| compound | space group | case | functional | remark | result |
|---|---|---|---|---|---|
| NbN | P-6m2, No. 187 | vacancy-assisted Zr migration, Nb-substitutional, in a pair with V_Nb, rich limits at Δμi = 0 or zero vacancy formation energy, whichever is reached first, without other compounds | r2SCAN | this method missed its lab check; diffusion in real samples may be far faster | activation energy of diffusion with equilibrium vacancies (Nb-rich) 6.39 eV; activation energy of diffusion with equilibrium vacancies (N-rich) 3.73 eV |
| gas-phase dissociative ionization e⁻ + Ru(vtms)(CO)3 → Ru(vtms)(CO)2⁺ + CO + 2 e⁻ | - | vtms: vinyltrimethylsilane | r²SCAN-D4//ωB97X-D3(BJ) | not checked against measurements | thermochemical threshold energy at 0 K 8.39 eV |
| clean W(110) + 7.1 Cl/nm² | - | recoil ejection of W from the surface, outward normal kick, W site with 10 W-W and 2 W-Cl bonds to the surface, 1.93 Å down from the uppermost atom, 0.85 nm² surface cell at 0 K | r²SCAN molecular dynamics | this method missed its lab check on differences between elements' cohesive energies; the free atom's calculated spin isn't the real one's; it probably has to squeeze past another atom; from the kinematics of one elastic head-on hit from behind, so not a sputtering threshold | minimum He ion energy to give the threshold recoil 154 eV; minimum Ne ion energy to give the threshold recoil 36.0 eV; minimum Ar ion energy to give the threshold recoil 21.9 eV; minimum Kr ion energy to give the threshold recoil 14.9 eV; minimum Xe ion energy to give the threshold recoil 13.2 eV; minimum electron energy to give the threshold recoil 655 keV |
| a-InGaZnO (In:Ga:Zn = 1:3:2) | - | O atom (neighbours Zn at 1.89 Å (which has 4 O), Zn at 1.98 Å (4 O), In at 2.04 Å (5 O)), quenched, defect-free, sample ID 8, 1 eV broadening applied, energy calibrant: measured ZnO peak | r²SCAN with half a core hole | such values missed their lab check; a learned potential made the glass | onset of the O K-edge absorption (where the cross-section reaches 0.25 Mb) 531.09 eV; centroid of the O K-edge absorption (over 528 to 548 eV) 538.77 eV; peak energy of the O K-edge absorption (1st of 3 peaks) 534.3 eV; peak energy of the O K-edge absorption (2nd of 3 peaks) 537.4 eV; peak energy of the O K-edge absorption (3rd of 3 peaks) 540.7 eV |
| 3C-SiC | F-43m, No. 216 | Mg interstitial, in the q = +2 charge state | PBEsol (partly with r²SCAN force constants) + T-matrix | not checked against measurements; the defect's scattering is probably a little low; a charged defect's resonance can depend on the cell's size | lowest resonant phonon-scattering frequency (sharp or broad, from the scattering phase shifts) 12 THz |
| HfZrO4 | Pc | La on Zr's site next to a vacancy of O, polar orthorhombic phase, Hf and Zr in alternate (001) planes, charge +1, on the O site with 2 Zr at 2.04 to 2.16 Å and 1 Hf at 2.13 Å, atom: O with 2 Hf at 2.10 to 2.22 Å, 1 Zr at 2.17 Å and 1 La at 2.45 Å, 2.4 Å from the defect | r²SCAN ΔSCF | such values missed their lab check | core-level O 1s binding-energy shift (relative to the same site in the perfect crystal) -0.27 eV; core-level O 1s binding-energy shift (relative to the mean over O's sites in the perfect crystal) -0.05 eV; initial-state part of the O 1s shift (relative to the same site in the perfect crystal) -0.24 eV; final-state (screening) part of the O 1s shift (relative to the same site in the perfect crystal) -0.03 eV |
| AlN(10-10) with NH2 and H coadsorbed one per site on all first-layer Al and N atoms respectively | - | band of the Al-N stretch of NH2 bonded to Al (one mode per cell) at the reacting site after the step N-H* + SiMe3(NMe2) → N-SiMe3* + HNMe2, simulation cell of 0.9 nm² | rev-vdW-DF2 | the product may have lower forms | harmonic wavenumber 705 cm-1 |
| Al(CH3)2Cl* + CuI* → Al(CH3)2ClI* + Cu* on Al/Cu-terminated η2-CuAl(001) (b < c < a setting) | - | - | harmonic transition-state theory on optB88-vdW//rev-vdW-DF2 | the same calculation in rev-vdW-DF2 missed its lab check on barriers; no saddle was found on the path; further bonds break past the saddle | log10 of the forward rate constant in s⁻¹ (200 °C, per site at unit coverages) 5.0; log10 of the forward rate constant in s⁻¹ (300 °C, per site at unit coverages) 6.7; log10 of the forward rate constant in s⁻¹ (400 °C, per site at unit coverages) 7.9; log10 of the backward rate constant in s⁻¹ (300 °C, per site at unit coverages) 10.9 |
| peroxyacetic acid oxidation of the Si-Si bond in SiF3-Si(GeH3)3, a cluster model of SiGe, in water | - | 1 M etchant, +3 explicit H2O, multi-step oxidation | ωB97M-V/SMD//B3LYP-D4 | this method missed its lab check | Gibbs energy barrier at 25 °C (largest rise from the reactants or any minimum reached first) 48.1 kJ/mol; log10 of the Eyring rate per bond in s⁻¹ (25 °C, 1 mol/L of etchant) 4.4; log10 of the second-order Eyring rate constant per bond in L mol⁻¹ s⁻¹ (25 °C, dilute limit) 4.4 |
| amorphous Ga-Zn oxide (Ga:Zn = 1:1) | - | Zn atom (bonded to 4 O; 3.52 Å from the defect) at interstitial H (charge -1; as H on metal; nearest metals Zn at 1.6 Å, Ga at 1.8 Å, Zn at 2.4 Å, Ga at 3.0 Å and Zn at 3.1 Å) | r2SCAN | such values missed their lab check; a learned potential made the glass; usually not the lowest form at this charge | quadrupole coupling C_Q of ⁶⁷Zn 21.8 MHz; field-gradient asymmetry η 0.28 |
| cubic Y2O3 | Ia-3, No. 206 | C incorporated on the O sublattice complexed with an O vacancy, in the most stable geometry along its diffusion pathway | PBEsol | a rival form or path lies close; not checked against measurements | lowest principal value of the elastic dipole (positive if it expands the crystal) (charge -2, Fermi level at the valence band top) 6.1 eV; middle principal value of the elastic dipole (positive if it expands the crystal) (charge -2, Fermi level at the valence band top) 9.3 eV; highest principal value of the elastic dipole (positive if it expands the crystal) (charge -2, Fermi level at the valence band top) 14.1 eV |
| Nb2N | P-31m, No. 162 | vacancy-assisted K migration, substituting for Nb, as a complex with a vacant Nb site | optB86b-vdW on r²SCAN geometries | not checked against measurements | solute-vacancy binding energy (positive if they attract) 1.58 eV |
| the gas-phase dissociative ionization e⁻ + GeCl3(NSi2H6) → GeCl2(NSi2H6) + Cl⁺ + 2 e⁻ | - | - | CCSD(T)//ωB97X-D3(BJ) | not checked against measurements | thermochemical threshold energy at 0 K 16.85 eV |
| a-InGaZnO (In:Ga:Zn = 4:2:3) | - | 20 O atoms (those within 4 Å of the defect) at an O vacancy with one H 3.4 Å away (charge -1; as H on metal; the missing O was bonded to 1 In, 1 Ga and 2 Zn; the metals nearest to the vacant site are In at 1.4 Å, In at 2.1 Å, In at 2.1 Å, Zn at 3.0 Å and Ga at 3.4 Å) | r2SCAN | not checked against measurements; a learned potential made the glass; metals trap two of the electrons, and in HSE06 such forms are almost never as stable as charge +1; without the cell's charged background, about 0.2 eV higher per unit of positive charge | mean initial-state O 1s binding-energy shift (relative to the same atoms without the defect) -0.15 eV |
| vacancy-compensated La-doped rocksalt Zn0.67Mg0.33O (La on 4.17% and vacancies on 2.08% of all cation sites) | - | zero pressure, one Zn29Mg16La2O48 SQS | PBEsol | the same calculation in r2SCAN+rVV10 missed its lab check | energy relative to the wurtzite phase 77.1 meV per formula unit |
| wurtzite GaN | P63mc | Fe on Ga's site next to interstitial N, in its lowest form at each charge | HSE06 | not checked against measurements | transition level above valence band (0/-1) 2.57 eV; pressure coefficient of the transition level's height above the valence band (0/-1) -3 meV/GPa; pressure coefficient of the transition level's depth below the conduction band (0/-1) 41 meV/GPa |
| nitrogen substituting for oxygen together with added fluorine near the amorphous Al2O3/amorphous InGaZnO4 interface | - | at a depth of 6.5 Å in amorphous InGaZnO4 from interface 1 | HISS | one site in one model; includes a wider rearrangement of the stack; a lower state of another sort isn't counted; an unsure charge correction; its depth differs with its charge; not checked against measurements | passivation reaction energy (negative if exothermic) exchanging atoms with F2 molecules (Fermi level at mid-gap of amorphous InGaZnO4) -3.30 eV; passivation reaction energy (negative if exothermic) from HF, releasing 1/2 H2 (Fermi level at mid-gap of amorphous InGaZnO4) -0.26 eV |
| substitutional N on the O site near the interface of SiO2 on the polar faces of GaN | - | interface 1 between GaN (Ga face, (0001)) and amorphous SiO2, 0.7 Å into the SiO2, mixed site with 2 Ga and 1 Si neighbours | TASK | one site in one model; one charge is only metastable; the same calculation in HSE06 missed its lab check | transition level above valence band of GaN (+1/0) -0.06 eV |
| bare Mo(110) surface | - | surface Mo atom (bonded to 10 Mo, and to I of the adsorbate; level with the adsorbate-free surface's top heavy atom; one of 9 alike) beside reacted SiI4 (split into Si (on Mo) and 4 × I (on Mo)), 0.89 nm⁻² coverage | RPBE ΔSCF on r²SCAN+rVV10 geometries | its lab check passed, but had no case like this; other products may be lower | core-level Mo 3d5/2 binding energy (from the Fermi level, calibrated to one measured line) 227.70 eV; core-level Mo 3d5/2 binding-energy shift (relative to the substrate's own line) -0.19 eV |
| monoclinic ZrO2 | P21/c | C on O's site next to N on O's site, charge 0, spin 1/2, on the O site with 4 Zr at a mean 2.21 Å and the O site with 3 Zr at a mean 2.09 Å, about C1 symmetry, nucleus: Zr with 5 O at 2.03 to 2.46 Å, 1 C at 2.13 Å and 1 N at 2.15 Å, 2.15 Å from the atom with the most spin | HSE06 | this charge is never the stable one; the isotropic part is numerically unsure by about 3 MHz; the isotropic part lacks core polarization | isotropic ⁹¹Zr hyperfine coupling a 10.2 MHz |
| Cu2O | Pn-3m | Mg on Cu's site next to Mg on Cu's site, charge +2, atom: Cu with 2 O at 2.05 to 2.08 Å and 4 Cu at 2.31 to 2.55 Å, part of the defect | r²SCAN ΔSCF | such values missed their lab check, which had only other elements | core-level Cu 2p binding-energy shift (relative to the perfect crystal) 0.92 eV; initial-state part of the Cu 2p shift (relative to the perfect crystal) 0.37 eV; final-state (screening) part of the Cu 2p shift (relative to the perfect crystal) 0.55 eV |
| V_O–N complex near the a-Al2O3/β-Ga2O3(-201) interface | - | interface 1, 1.1 Å deep in β-Ga2O3 | r2SCAN | one site in one model; not checked against measurements | binding energy (positive if bound) relative to a free N atom (charge +1 before and after) 4.08 eV; binding energy (positive if bound) relative to a free N atom (charge 0 before and after) 4.75 eV; binding energy (positive if bound) relative to a free N atom (Fermi level at the VBM of β-Ga2O3) 2.35 eV; binding energy (positive if bound) relative to a free N atom (Fermi level at mid-gap of β-Ga2O3) 4.75 eV; binding energy (positive if bound) relative to a free N atom (Fermi level at the CBM of β-Ga2O3) 5.60 eV |
| intermediate state in Si-N bond cleavage by HF2⁻(aq) in SiBN represented by the cluster Si(NH2)3-NHBH2 | - | 3 further explicit waters, etchant at 1 mol/L, associative path; at this point: adduct | B3LYP-D4/C-PCM | - | Si-N distance (bond to the leaving group) 1.834 Å; Si-F distance (new bond) 1.935 Å; angle between the new bond and the bond to the leaving group 179 degrees |
| SiCl4 on Si-terminated TaSi2(10-12) with 11.8 preadsorbed Si atoms per nm² | - | A = 1.53 nm² | r²SCAN+rVV10//rev-vdW-DF2 | the same calculation in rev-vdW-DF2 missed its lab check on clean surfaces | adsorption energy (negative if bound) -0.48 eV; change in adsorption energy from the clean surface (positive if weaker) -0.06 eV |
| anatase TiO2 (I41/amd) with F/(F+O) = 3.12% (1.8×10²¹ cm⁻³) | - | neutral dopants on a regular lattice, r2SCAN cell of the dopant-free crystal, SOC off | HSE06 on r²SCAN geometries | not checked against measurements | Fermi level above the conduction band edge (undoped host with as many electrons in jellium) 0.540 eV |
| Cl substituting for Co at the coincidence interface of Si-terminated CoSi2(111) with Ru(0001) | - | one solute atom per 0.86 nm², matched at 7:13 surface cells, rotated by 5.2°, Ru strained by 2% and 2% | r2SCAN | not checked against measurements; an idealized interface, with no sites tried inside the Ru | segregation energy from a substitutional site in bulk CoSi2 (negative if bound) (most stable site) -0.85 eV |
| 5-layer MoSe2 slab in AbA CaC AbA BcB CaC registry | - | registry given bottom first, anions in caps | r²SCAN+rVV10 | not checked against measurements | mean electrostatic potential at layer 5's atoms minus layer 4's (from the bottom) -55.9 mV; electron transfer upward from layer 4 to layer 5 1.58 ×10¹² cm⁻² |
| Re diffusion along the coincidence interface between Ru (0001) and the Ti-terminated (111) face of TiN | - | 16:13 lattice match, 13.9° rotation, strains of 0.3% and 0.3% in TiN | RPBE | the same calculation in r2SCAN missed its lab check; an idealized interface | activation energy including any defect formation (along [2-1-10]) 4.28 eV; activation energy including any defect formation (along [01-10]) 4.28 eV; activation energy in the easiest direction minus the bulk's -0.66 eV; activation energy in the easiest direction minus the bulk's, plus the segregation energy -0.71 eV |
| amorphous In-Ga oxide (In:Ga = 1:2) | - | O atom (bonded to 1 In and 2 Ga at 1.81 to 2.11 Å), defect-free, quenched sample 6 | LAK on r²SCAN geometries | such values missed their lab check; a learned potential made the glass | quadrupole coupling C_Q of ¹⁷O 5.19 MHz |
| the product complex of the gas-phase oxygen transfer NbHCp2 + N2O → NbH(O)Cp2 + N2 | - | triplet | ωB97X-D3(BJ) | - | entropy at 298 K and 1 bar relative to the separated reactants -102.8 J/(mol K); total Hirshfeld charge on the first reactant's atoms 0.31 e; net spin population on the first reactant's atoms 0.99 |
| gaseous Pd(O2CH) | - | name: (formato)palladium | binary-encounter-Bethe (BEB) theory on G0W0 levels//ωB97X-D3(BJ) | not checked against measurements | peak total electron-impact ionization cross section 12.0 Å²; electron energy at the peak of the ionization cross section 86 eV |
| reaction Si3H8* → SiH3SiH2* + SiH3* on Si-terminated tetragonal MoSi2(112) precovered with 3.6 (Cp) per nm² | - | A = 1.65 nm² | optB88-vdW//rev-vdW-DF2 | not checked against measurements; the layer rearranges into a higher form than its reference, and a lower one may exist; the search may have missed a lower arrangement of the layer | reaction energy (each species adsorbed separately) 0.25 eV |